{"formula": "iron palladium(001) surface", "sg": "#129", "xc": "r²SCAN", "electron work function [eV]": 4.7}
{"formula": "Si7As5", "sg": "#10", "xc": "r²SCAN", "cell volume per atom [Å^3/atom]": 25}